DFT results

Q: What does HSE06-D3(BJ)//r²SCAN+rVV10 give for the reaction C2H2(g) → C2H2* (addition to dangling bonds; one C atom bonds to the bare site) at a bare C atom at a step's edge on otherwise H-covered 4H-SiC(0001) with bilayer steps (a neighbouring C bears H, 2.62 nm² cell) (remark: not checked against measurements)?
A: The adsorption energy prior to reaction, negative for binding is -0.26 eV and the energy of the product relative to the separated reactants is -1.12 eV.

Task: estimate the RPBE//r²SCAN+rVV10 result for the etch step (*N)2(*NH)Si(CF3) + HCl(g) → (*N)2(*NH)SiCl + CHF3(g) (HCl replacing CF3) on β-Si3N4(0001) with 6.0 NH2 and 6.0 NH per nm² (1.50 nm² cell) (remark: not checked against measurements).
Answer: pre-reaction adsorption energy (negative = favorable) 0.00 eV, overall reaction energy (isolated reactants to isolated products) -1.37 eV, relative energy of the adsorbed product state (separated reactants = 0) -1.30 eV and desorption energy of the gas-phase product -0.08 eV